Computed values

crystal; case; functional; closest H···Se hydrogen-bonding contact, adsorbate F-H as donor [Å]; largest adsorption-induced change in F-H bond length [Å]
HF adsorbate on a substrate-free WSe2 monolayer; adsorbed without dissociation, 0.66/nm²; r2SCAN+rVV10; 2.42; 0.009